| crystal | space group | expt. | theory | cohesive energy [eV per atom] |
|---|---|---|---|---|
| AgTaO3 | R3c | - | r2SCAN+rVV10 | 6.28 |
| KY(TeO3)2 | No. 62 | - | r2SCAN+rVV10 | 4.82 |
| 211 MAX phase V2AlC | - | - | r2SCAN meta-GGA | 5.73 |
| Na2In2GeSe6 | No. 9 | - | r2SCAN meta-GGA | 3.21 |
| KTP-type TlTiO(PO4) | - | - | r2SCAN+rVV10 | 5.74 |
| Ru2VSi | Fm-3m | - | r2SCAN+rVV10 | 6.43 |
| EuWO4 | No. 88 | - | r2SCAN+rVV10 | 6.60 |
| Heusler Co2TiSn | Fm-3m | - | r2SCAN meta-GGA | 4.72 |
| Ag2VI3O11 | No. 61 | - | r2SCAN+rVV10 | 3.56 |
| cubic Laves phase LaRu2 | - | - | r2SCAN+rVV10 | 5.97 |
| α-Ti3SiC2 | - | - | r2SCAN+rVV10 | 6.79 |
| Cs2ZnSn3Se8 | No. 19 | - | r2SCAN+rVV10 | 3.32 |
| AgNbO3 | Pbcm | - | r2SCAN meta-GGA | 5.64 |
| BiTeCl | No. 186 | - | r2SCAN meta-GGA | 2.63 |
| Eu3Sb4S9 | Pnma | - | r2SCAN meta-GGA | 3.83 |
| ZrCl4 | No. 13 | cohesive energy = 4.28 eV per atom (heats of formation) | r2SCAN meta-GGA | 4.26 |
| Pb4V2O4(Se2O5)(SeO3)4 | No. 43 | - | r2SCAN meta-GGA | 4.23 |
| D022 NbAl3 | No. 139 | - | r2SCAN meta-GGA | 4.79 |
| Lu5In3 | No. 193 | - | r2SCAN meta-GGA | 4.04 |
| CaZn2 | No. 74 | - | r2SCAN+rVV10 | 2.17 |
| UO | Fm-3m | - | r2SCAN+rVV10 | 7.02 |
| Sc5Si3 | No. 193 | - | r2SCAN meta-GGA | 5.08 |
| LiBa4Ga5Se12 | P-421c | - | r2SCAN meta-GGA | 3.90 |
| Cs2Ag2TiS4 | No. 132 | - | r2SCAN meta-GGA | 3.82 |